Calculated properties

According to r²SCAN (VASP, on a learned potential's structure, coarse mesh), the Si-doped W Σ9(114) GB (configuration 2, dopant in place of the host atom with large free volume) has a segregation energy per defect of -0.256 eV.
According to PET-MAD (a learned potential), a vacancy-containing Ru (101̄2) grain boundary (large-volume Ru site vacant) has a segregation energy per defect of 0.12 eV, a boundary energy of 2.95 J/m² and an excess volume of 0.868 Å.
According to PET-MAD (a learned potential, grain ang: 16, relaxed ang: 11), a (11-21) grain boundary in Ru with S in hole 1 and S in hole 2 and S for its roomy atom and S for its tight atom has a segregation energy per defect of -0.876 eV, a boundary energy of -2.00 J/m² and an excess volume of 2.89 Å.
According to PET-MAD (a learned potential, grain ang: 18, relaxed ang: 13), the C-doped Mo Σ13(320) grain boundary (configuration 2, dopants at both interstitial sites 1 and 2) has a segregation energy per defect of -2.16 eV, a boundary energy of -0.0248 J/m² and an excess volume of 0.315 Å.
According to PET-MAD (a learned potential), a Σ5(310) grain boundary in W with B in hole 1 and C in hole 3, in a 2-fold cell has a segregation energy per defect of -2.70 eV, a boundary energy of -0.575 J/m² and an excess volume of 0.597 Å.
According to r2SCAN, a Σ3(111) twin boundary in molybdenum with oxygen atoms occupying interstitial positions 1 and 3 in a 2-fold supercell has a segregation energy per defect of -2.00 eV, an excess volume of 0.667 Å and a specific resistance of 1.088 fΩ m².
At the PET-MAD (a learned potential) level, a Σ17(530) grain boundary in Cu with C in hole 2 and C in hole 3 shows a segregation energy per defect of -0.519 eV, a boundary energy of 0.46 J/m² and an excess volume of 0.456 Å.
At the PET-MAD (a learned potential, grain ang: 20, relaxed ang: 15) level, a Σ11(332) CSL boundary in Cu missing the atom with the most free volume shows a segregation energy per defect of -0.0573 eV, a boundary energy of 1.36 J/m² and an excess volume of 0.582 Å.
At the PET-MAD (a learned potential) level, the Σ19(331) Cu GB with S_i (site 1, supercell ×2) shows a segregation energy per defect of -0.869 eV, a boundary energy of 0.412 J/m² and an excess volume of 0.774 Å.
At the PET-MAD (a learned potential) level, a Σ3(111) grain boundary in Ir with H in hole 2 shows a segregation energy per defect of -0.265 eV, a boundary energy of -0.601 J/m² and an excess volume of 0.523 Å.
According to PET-MAD (a learned potential), a Σ5(210) grain boundary in Cu with O for its roomy atom has a segregation energy per defect of -0.963 eV and an excess volume of 0.665 Å.
According to PET-MAD (a learned potential), a (10-15) grain boundary in Ru with F in hole 2 has a segregation energy per defect of -2.12 eV, a boundary energy of 0.648 J/m² and an excess volume of 0.490 Å.
According to PET-MAD (a learned potential), a (112̄2) grain boundary in Ru with C at interstitial site 1 and vacancies at both the expanded site and the compressed site has a segregation energy per defect of -0.557 eV and an excess volume of 1.13 Å.
At the PET-MAD (a learned potential) level, a (101̄3) GB in Ru with interstitial S at site 1 and C substituting for Ru at the compressed site shows a segregation energy per defect of 0.181 eV and an excess volume of 1.23 Å.
At the PET-MAD (a learned potential) level, a Σ3(111) grain boundary in Co with a vacancy at the compressed site (7-fold supercell) shows a segregation energy per defect of -0.104 eV, a boundary energy of 0.887 J/m² and an excess volume of 0.218 Å.
At the PET-MAD (a learned potential) level, a Σ3(111) boundary in tungsten containing an interstitial hydrogen impurity at site 1 shows a segregation energy per defect of -0.965 eV, a boundary energy of 1.47 J/m² and an excess volume of 0.406 Å.